According to rev-vdW-DF2, the surface reaction CH3C(O)NCH_ads → CH3C(O)NC_ads + H_ads on single-crystal Ru(0001) has a carbon-hydrogen distance in the activated complex (bond being broken) of 1.38 angstrom, a ν_imag of the transition state (magnitude, slab frozen) of 170 cm^-1, a Q_ads^TS (Bader, net) of -0.76 e and a ΔE_ZPE‡ for the forward reaction of -0.15 eV.